DFT results

Crystal, Space group, Case, Functional, Result
orthorhombic AsGe2Sn, Pmm2, -, DFT-PBEsol, volume 20.9 Å3/atom
trigonal BaSe2Zn, P3m1, at 0.5 gigapascals, PBEsol+D3, volume 30.6 Å3/atom
rhombohedral InNi2O6V, R3, -, PBE+U, E_f -1.77 eV per atom
cubic indium, I-43d, -3% (001) biaxial strain, PET-OMAD-S (machine-learned potential), strain energy per atom 6.499 meV/atom; average in-plane stress (tensile positive) -1.247 GPa